Within PBEsol, ScIn₂AlN₄ (I4̄, no. 82) is found to have an average electron effective mass of 0.32 m_e. Within AM05, La₆FeRuBi₂ (R3m, no. 160) is found to have an average volume per atom of 29.6 Å³ per atom.